α-cristobalite SiO2(101) with 4.9 single silanols per nm², band of the O-H stretch of OH bonded to Hf and Si (one mode per cell) at the reacting site after the step Hf-O-H* + Zr(NMe2)4 → Hf-O-Zr(NMe2)3* + HNMe2 (earlier: HfCl4 binds at O-H and loses Cl as HCl, then H2O replaces the grafted group's Cl with OH, releasing HCl (three times)), 1.6 nm² cell / r2SCAN+rVV10 (remark: such values missed their lab check in r2SCAN+rVV10; the product may have lower forms) / harmonic frequency 3607 cm^-1 / Morse-corrected vibrational frequency 3409 cm^-1 / vibrational wavenumber in the harmonic approximation with hydrogen exchanged for deuterium 2626 cm^-1